DFT results

DFT (r2SCAN) run on beryllium interstitial in amorphous Ta36Si14N50, starting positions at the largest voids, after relaxation, mean over sites (remark: a learned potential made the glass) finished: on-site magnetic moment of beryllium in its relaxed configuration = 0.0 μB, d_NN of Be at its relaxed site = 1.64 Å
DFT (r2SCAN) run on beryllium interstitial in amorphous W2N, starting positions at the largest voids, after relaxation, mean over sites (remark: a learned potential made the glass) finished: local magnetic moment of Be at the transition state of the lowest-barrier jump = 0.0 μB, distance from Be to its nearest atom at the easiest hop's saddle = 1.60 Å
DFT (r2SCAN) run on beryllium interstitial in amorphous Ti42C17N41, starting positions at the largest voids, after relaxation, mean over sites (remark: a learned potential made the glass) finished: local magnetic moment of Be at the transition state of the lowest-barrier jump = 0.0 μB, distance from Be to its nearest atom at the easiest hop's saddle = 1.63 Å